Task: estimate the DFT-r2SCAN result for an O atom (bonded to 2 In, 1 Ga and 1 Zn; 2.61 Å from the defect) at interstitial H (charge -1; as a hydroxyl; nearest metals In at 2.5 Å, In at 2.7 Å, Ga at 2.9 Å, In at 3.0 Å and Ga at 3.0 Å) in InGaZnO4 (amorphous, low density, 5.53 g/cm³) (remark: such values missed their lab check; a learned potential made the glass; it may ionize in a larger cell; metals trap two of the electrons, and in HSE06 such forms are almost never as stable as charge +1; the sign means little, as η is near 1).
Answer: nuclear quadrupole coupling constant C_Q of ¹⁷O 1.90 MHz and asymmetry parameter of the nuclear quadrupole interaction 0.99